DFT results

| compound | space group | functional | result |
|---|---|---|---|
| olivine-type Ca$_2$GeS$_4$ | - | DFT-HSE06 | calculated VBM–CBM gap 3.72 eV |
| monoclinic Ag$_2$CdSiTe$_3$Se | Cm | HSE06+D3 | calculated VBM–CBM gap 1.26 eV |
| trigonal Mg$_3$O(OH)$_4$ | P$\bar{3}$m1 | r2SCAN+rVV10 | calculated density 2.66 g/cc; energy relative to the most stable decomposition products 17 meV per atom; cohesive energy 4.50 eV per atom |
| NaGe2N3 | Cmc21 | an optimally tuned hybrid (PBE-based, with a spin-orbit correction) | offset of the lowest direct gap above the band gap, calculated with the optimally tuned hybrid 0.13 eV |